Nb3Mo3IrAl in R3 by DFT-PBEsol => elastic constant C44 113.6 GPa, Poisson's ratio (Hill average) 0.322, longitudinal speed of sound in a polycrystal 5.914 km/s, transverse speed of sound in a polycrystal 3.029 km/s, elastic Debye temperature 402.0 K
Co2Si in Fm-3m by DFT (LDA) => energy of formation -0.28 eV/atom; vs measured: Co2Si (Pnma): formation enthalpy = -27.6 kcal/mol (298 K, listed as formation energy)
Pt3Ge in I4/mcm, tetragonal by DFT-r2SCAN => volume 15.3 Å³/atom
Ti6HfNb2In3 in Cmmm, orthorhombic, -1.2% biaxial strain parallel to (001) by r²SCAN+rVV10+SOC => volume 18.3 Å³/atom
Li2Ga2Se3Te in C2, monoclinic by PET-MAD-S 1.6+D3(BJ) (machine-learned potential) => bulk modulus 37 GPa
CaMg2Pt2 in I4/mmm by MACE-MPA-0 (machine-learned potential) => volume 20.9 Å³/atom
CaBeSi2As4 in I-4, tetragonal by DFT (LDA) (remark: doubtful) => mean electron mass 0.15 m_e
ZrAuIn in P63/mmc by DFT-PBEsol => density of states within about 0.2 eV of the Fermi level 0.367 states/eV per atom, energy relative to the F-43m structure 52.44 meV/atom
Na2AgCl3 in Immm, orthorhombic by HISS+SOC => calculated smallest direct gap 5.308 eV
SnZn3SSe3 in Pmm2, orthorhombic by DFT-PBEsol (remark: doubtful) => hole mass (harmonic mean over directions) 0.425 m_e
CsH2I in Pmmn, orthorhombic, +2.4% biaxial (001) strain at constant perpendicular cell length by mBEEF => energy relative to the unstrained cell 2.102 meV/atom, mean in-plane stress, positive in tension 0.482 GPa
ScHfTaO6 in P42nm, tetragonal, +3% uniaxial strain parallel to [100] by DFT-HSE06 => calculated band gap 4.97 eV
Cu2Al2S3Te in C2, monoclinic, +1.5% biaxial strain parallel to (100) by DFT-r2SCAN => lowest optical phonon at the zone centre (negative if imaginary) 71.45 cm⁻¹, mean electronic relative permittivity 6.721, long-wavelength refractive index (mean over directions) 2.593
TiW3CN3 in P-6m2 by DFT-HSE06 => calculated band gap 0.00 eV
CdHg4SeTe4 in R3m, rhombohedral, +4.5% biaxial strain parallel to (11-20) by DFT-HSE06 => energy relative to the unstrained cell 29.21 meV/atom, mean in-plane stress, positive in tension 2.762 GPa
RuPt2Al4 in R-3m, rhombohedral, +2% uniaxial strain parallel to [0001] by HSE12s+SOC => volume 15.0 Å³/atom